Computed values

formula; case; method; zero-point energy correction to the barrier relative to the adsorbed reactant [eV]; transition-state ZPVE relative to that of the separated reactants [eV]; change in zero-point energy upon adsorption, before reaction [eV]; ZPE correction to the reaction energy (separated reactants → product) [eV]
bare GaAs(110); etch step NF3(g) → F (on 1 Ga) + NF2 (on 1 As) (NF3 breaking its N-F bond), 1.35 nm² cell; r²SCAN+rVV10; -0.04; -0.02; 0.03; -0.01